Simulation summary

crystal	space group	functional	width of the hyperbolic region [eV]	average interband ε₂ between 800 and 2500 nm
AlInNi$_4$La$_2$	No. 164	r2SCAN	0.00	25